Rh$_3$Ni$_2$CuAl$_6$ (space group C2/m)
functional: r²SCAN
theoretical E$_{gap}$: 0.00 eV

Sc$_5$GeSe$_5$ (space group C2/m)
functional: r²SCAN
K$_0$: 73 GPa

HfSe$_2$, substitutional Cl on the Se site (Cl$_{\mathrm{Se}}$) in a sheet, site fraction 1/32
functional: r²SCAN
unit-cell parameter a: 3.765 angstrom
out-of-plane distance between the outermost atoms: 3.187 angstrom
average distance from the dopant site to its 3 nearest neighbors: 2.715 angstrom
relative change in area per atom: -0.545 %

Ni$_5$Ga$_2$Si (space group I4/mmm), (100) facet, slab thickness = 5.4 Å
functional: PBEsol
theoretical E$_{gap}$: 0.00 eV

SrCa$_5$O$_6$ (space group C2/m), substitutional Bi on the Ca site (Bi$_{\mathrm{Ca}}$) (site 1 of 3), site fraction 1/15
functional: r²SCAN
unit-cell parameter a: 5.960 angstrom
unit cell dimension b: 10.50 angstrom
lattice parameter c: 5.942 angstrom
average distance from the dopant site to its 6 nearest neighbors: 2.557 angstrom
relative change in mean atomic volume: 1.715 %

Pd3Cd (space group P63/mmc)
functional: r²SCAN
theoretical E$_{gap}$: 0.00 eV

RhSbSe$_4$, substitutional As on the Se site (As$_{\mathrm{Se}}$) (next to 1 Rh and 2 Sb) in a sheet, site fraction 1/24
functional: HSE06
VBM depth below vacuum: 6.07 eV

MgZn$_2$Se$_3$ (space group I-4m2), neutral Mg vacancy (V$_{\mathrm{Mg}}$), simulation box of 30 atoms
functional: PBEsol
remark: doubtful: the moment doesn't fit the electron count, so bands are partly filled on this k-mesh
total magnetic moment per cell: 1.557 μ_B
largest atomic spin magnetic moment: 0.166 μ_B

A15 Ta$_3$Sn
functional: LDA
D(E) averaged from about 0.4 eV below to about 0.4 eV above E$_F$: 1.014 states/eV per atom

Rb4CdZnSn2 (space group C2/m), In substituting for Zn, 1 in 4
functional: PBEsol
substitution energy E$_{sub}$: -0.05 eV

Ra2LuMoO6 (space group I4/mmm)
functional: r2SCAN-L
D(E) averaged from about 0.4 eV below to about 0.4 eV above E$_F$: 0.438 states/eV per atom

Nb$_3$S$_4$ (space group P6$_3$/m), substitutional Ga on the Nb site (Ga$_{\mathrm{Nb}}$), site fraction 1/12
functional: r2SCAN+D3(BJ)-ATM
D(E) averaged from about 0.4 eV below to about 0.4 eV above E$_F$: 0.323 states/eV per atom